Simulation summary

compound & symmetry & functional & enthalpy of formation [eV/atom] \\
\hline
SnLuRb & P4/nmm, no. 129 & r2SCAN & -0.46 \\
BeNi$_2$V & P4/mmm, no. 123 & r2SCAN & -0.34 \\